Simulation summary

Within BEEF-vdW, trigonal InB₂P₂Sb (space group P3m1, no. 156) is found to have an elastic stiffness constant C33 of 217.8 GPa, an elastic stiffness constant C44 of 51.44 GPa, a Hill-averaged Poisson ratio of 0.243, an empirically predicted hardness H_V of 7.762 GPa, a longitudinal wave speed c_L in a polycrystal of 5.656 km/s and an isotropic aggregate V_S of 3.296 km/s.
trigonal BaCoSiO₆ (space group P312, no. 149) was studied in HSE06 (remark: not the ground state), where its elastic stiffness constant C33 equals 160.8 GPa, its elastic stiffness constant C44 equals 39.16 GPa, its max. atomic spin moment m_s equals 1.912 μ_B, its Hill-averaged Poisson ratio equals 0.341, its longitudinal wave speed c_L in a polycrystal equals 6.074 km/s and its isotropic aggregate V_S equals 2.983 km/s.